Within harmonic transition-state theory on RPBE//rev-vdW-DF2, HI* → H* + I* on mixed Al/Ir-terminated IrAl(110), I-precovered at 4.9 per nm² (in-plane cell area 1.02 nm²) (remark: any barrier to entering the layer is left out) is found to have a base-10 logarithm of the reaction probability per incident gas molecule at 300 °C, if not blocked by the layer of -5.9.

Within r2SCAN+rVV10, wurtzite-type ZnO with cadmium substituted on 25% of the cation sites (biaxially strained (+1%) (0001) film, single Zn$_{36}$Cd$_{12}$O$_{48}$ SQS, coherent polarization reversal through the layered hexagonal phase) (remark: not checked against measurements) is found to have a transition-state energy for polarization switching, relative to the initial polar state of 179.9 meV per formula unit, an energy of the switched state relative to the initial state, with the dopant sites unchanged of 0.8 meV per formula unit and a spontaneous polarization P$_s$ (half the switched charge along c) of 74.3 μC/cm2.

Within transition-state theory on r2SCAN+rVV10, the etch step *RuO + *Cl → RuOCl(g) (the Ru is an adatom, and takes Cl from the terrace) on Ru(10$\bar{1}$0) + 1.1 Cl nm⁻² (terrace) (surface area of 0.92 nm² per cell) (remark: not checked against measurements; r2SCAN+rVV10's magnetism here may be an artefact; the products lie above the transition state; the saddle may be that of another motion) is found to have a log10 of the rate coefficient for barrier crossing in s⁻¹ at 25 °C of 5.3, a log10 of the rate coefficient for barrier crossing in s⁻¹ at 250 °C of 8.5 and a log10 of the rate coefficient for barrier crossing in s⁻¹ at 600 °C of 10.1.

Within ωB97M-V/SMD//B3LYP-D4, the aqueous oxidation of the Ge-Ge bond of Ge(OGeH3)2(GeH3)-GeH3 (a cluster model of germanium under its native oxide) by peracetic acid (3 further explicit waters, etchant at 1 mol/L, multistep oxidation) (remark: this method missed its lab check) is found to have a reactant-complex free energy at 25 °C, referenced to the free reactants of 12.9 kJ mol⁻¹, a Gibbs activation energy ΔG‡ of TS1 measured from the separate reactants (4 H transfers with formation of the Ge-O bond, 25 °C) of 73.1 kJ mol⁻¹, a Gibbs free energy of the intermediate (adduct) relative to the separated reactants at 25 °C of 26.7 kJ mol⁻¹ and a free energy of the product complex with respect to the isolated reactants at 25 °C of -372.6 kJ mol⁻¹.

aqueous cleavage of the Ge-O bond in Ge(GeH$_3$)$_3$-OGeH$_3$ (cluster model of germanium's native oxide) by HCl (reactants plus 3 explicit H2O, preformed etchant complex conc. 1 M, associative mechanism) was studied in ωB97M-V/SMD//B3LYP-D4 (remark: this method missed its lab check; no saddle was found, so a constrained structure stands in for it), where its ΔE$_{elec}$ of TS1 (Ge-Cl formation) vs. separated reactants equals -37.7 kJ mol⁻¹ and its electronic energy change from the isolated reactants to transition state 2 (Ge-O bond dissociation) equals -70.1 kJ mol⁻¹.

Within r2SCAN+rVV10, polar orthorhombic (Pca21) ZrO2 with Zn on 3.12% of the cation sites and W on 3.12% of the cation sites (stress-free, one quasi-random Zr30ZnWO64 cell, uniform polarization reversal with oxygen crossing the cation planes, through Pbcm) (remark: not checked against measurements) is found to have a transition-state energy for polarization switching, relative to the initial polar state of 126.2 meV per formula unit, an energy of the switched state relative to the initial state, with the dopant sites unchanged of -1.1 meV per formula unit and a spontaneous polarization P$_s$ (half the switched charge along c) of 67.9 μC/cm2.

Au substituting for Zn in zinc-blende ZnS was studied in r2SCAN with HSE06 band edges + a polaron self-interaction correction (remark: this method missed its lab check on levels), where its ZPL position for electron capture by a center of charge 0 equals 2.08 eV, its relaxation energy for electron capture in charge state 0 equals 0.28 eV, its mean phonon energy ħω for electron capture at q = 0 equals 29 meV, its lower bound on the Huang–Rhys factor S for electron capture in charge state 0 equals 9.7, its classical electron capture barrier for charge state 0 equals 2.87 eV and its 300 K emission peak width (FWHM) for capture of a CBM electron by the 0 charge state equals 0.30 eV.

Within PBEsol on HSE06 geometries, a pair made of a H interstitial and Zn substituting for Sn in rutile SnO$_2$ (charge 0, spin 1/2, about C1 symmetry, nucleus: Sn with 6 O at 1.99 to 2.16 Å, 2.16 Å from the atom with the most spin) is found to have an atomic spin population (Voronoi partitioning) of -0.006 electrons.

Within r2SCAN molecular dynamics, one impact of a neutral 25 eV Xe atom on clean m-HfO$_2$($\bar{1}$11) (0° incidence, aim 0.1 Å from the highest Hf atom, line of flight 1.69 Å from O at 0 Å and 0.10 Å from Hf at −0.9 Å relative to the top, T$_{slab}$ = 0 K) (remark: the total energy wasn't well conserved; one trajectory, not a mean) is found to have a kinetic energy of the remaining atoms at the end of the simulation (493 fs) of 7.12 eV, a change in potential energy ΔU at the end of the trajectory, t = 493 fs of 8.06 eV and a time-integrated power lost through damping to the surrounding solid at the end of the 493 fs trajectory of 7.89 eV.

Within HSE06, a P vacancy near the interface of Al2O3 on In-terminated InP(001) (8.0 Å into the InP from interface 1, the upper cation-terminated (001) face of InP against Al2O3, at a site bonded to 4 In) (remark: one site in one model; this method missed its lab check) is found to have an E$_t$ − E$_v$ (+1/-1), InP of 1.05 eV, a (+1/-1) charge transition level below the CBM of InP of 0.27 eV, a (+1/-1) charge transition level above the a-Al$_2$O$_3$ VBM of 2.84 eV and a conduction band minimum of amorphous Al$_2$O$_3$ minus the (+1/-1) charge transition level of 2.60 eV.

Within r2SCAN+rVV10, a single Ru adatom on monolayer h-BN under 3% of biaxial tension is found to have an adatom–B bond length (shortest) at the lowest-barrier diffusion transition state of 2.15 Å, a h$_{TS}$ of the easiest hop (zero at the clean surface's outermost atom) of 2.01 Å, a QTAIM (Bader) charge at the saddle point of the lowest-barrier hop of 0.18 e and an adatom spin moment magnitude (Hirshfeld) at the lowest-barrier hopping saddle point of 1.86 μB.

Within transition-state theory on r2SCAN+rVV10, the reaction Si-O + HCl → Si-Cl + H-O of one molecule with one Si-O bond in x = 1.75 composition of a-SiOₓ modeled by Si$_{40}$O$_{70}$ (one site chosen for a low TS energy: bond length 1.65 Å, Si under attack bound to 3 O and 1 Si, departing O bound to 2 Si, ∠Si–O–Si = 135°) (remark: not checked against measurements; the glass is a bond-switching model; may be several orders of magnitude too high; rough, as the saddle's unstable mode wasn't resolved; no tunnelling or back reaction) is found to have a log₁₀ k (k in s⁻¹, from the reactant complex, 25 °C) of 1.2 and a log₁₀ k$_{eff}$ (effective rate per bond in s⁻¹, equilibrium with 1 bar gas, 25 °C) of -1.1.